First-principles data

compound & space group & functional & remark & result \\
\hline
Sr3MnN3 & P63/m & r²SCAN with spin–orbit coupling & - & MAE density 0.12 MJ/m³; magnetic anisotropy energy (MAE) 0.10 meV per magnetic atom \\
Y2ScPd & P4/mmm & r2SCAN & - & spin-wave stiffness constant D 576 meV Å²; exchange stiffness parameter 4.3 pJ/m \\
PdCoB & Fdd2 & r²SCAN with spin–orbit coupling & - & m$_{orb}$(Co) for M ∥ b 0.028 Bohr magnetons \\
P$\bar{6}$2m TaN(10$\bar{1}$0)/P6$_3$mc BeO(10$\bar{1}$0) interface & - & r²SCAN+rVV10 & this method failed a lab check: work of separation & work per unit area to separate the interface into two free surfaces 1.22 J m⁻² \\
bilayer with TeO$_2$ on top of BiITe & - & r²SCAN+rVV10 & - & interface dipole (ID) -0.021 eV \\
Pt$_5$Rh$_2$Ni & Fmmm & r2SCAN & - & Rh-site field-gradient asymmetry parameter 0.76 \\
BaAl2GeS6 & P1 & r2SCAN & - & vibrational Helmholtz energy A$_{vib}$ at 298 K 0.0 meV/atom \\
Pd$_3$Mn$_2$Mg & P2/m & r²SCAN with spin–orbit coupling & - & μ$_{orb}$ of Mn (spins ∥ [3 0 $\bar{2}$]) 0.009 Bohr magnetons; m$_{orb}$(Mn) for M ∥ b 0.010 Bohr magnetons \\